Computed values

Compound, Symmetry, Case, Functional, Remark, Result
orthorhombic TaNbO5 (tantalum niobium oxide), #25, sheared by +3.6% between the [010] and [100] axes, DFT-PBEsol, -, mean nearest-neighbour (NN) spacing 1.884 angstrom; shortest Ta–neighbor distance in the first coordination shell 1.868 angstrom; longest Ta–X distance (X = first-shell neighbor) 2.186 angstrom
tetragonal Ag-Cu-Al compound AgCu2Al3, #123, -, DFT-PBEsol, -, calculated energy band gap 0.00 eV
trigonal Rb2PtF6 (rubidium platinum fluoride), #164, sheared by +2.25% between the [11-20] and [1-100] axes, PBE0@PBE, -, calculated energy band gap 5.50 eV
monoclinic HfTiV2O8 (hafnium titanium vanadium oxide), #3, "under biaxial strain of +1.6% in the (001) plane, other dimensions fixed", MACE-MPA-0 (machine-learned potential), -, strain-induced change in total energy 6.636 meV atom⁻¹; avg. in-plane stress (+ = tension) 5.208 GPa
ScAlIn2O6, R3, +1.2% biaxial strain in the (10-10) plane, B3LYP, -, calculated direct band gap 4.469 eV
rhombohedral Zr2Ti4NbN7 (zirconium titanium niobium nitride), #166, -, DFT-PBE, -, lattice parameter a 3.096 angstrom; unit-cell parameter c 53.10 angstrom; mass density 6.384 g/cm³; mean nearest-neighbour (NN) spacing 2.178 angstrom; shortest Zr–neighbor distance in the first coordination shell 2.247 angstrom; longest Zr–X distance (X = first-shell neighbor) 2.257 angstrom
monoclinic GeSiAs2O, #9, "under biaxial strain of -3.6% in the (100) plane, other dimensions fixed", HSE06@PBE, -, calculated energy band gap 0.99 eV
cubic Nb-Mn-Co-Al compound NbMnCoAl, #216, ε_biax = -1.5% in the (001) plane, MACE-MPA-0 (machine-learned potential), without LO-TO splitting, highest-frequency Γ mode without LO–TO splitting 339 cm⁻¹